Computed values

- Ge4SPoTe2 in Fmm2: hybrid DFT (HSE06) largest Po–ligand distance in the first coordination shell 3.149 Å
- Rb2CuPo2 in Ibam, +0.5% (001) biaxial strain: DFT (r2SCAN) largest Po–ligand distance in the first coordination shell 2.714 Å, strain component in the direction normal to (001) -0.284 %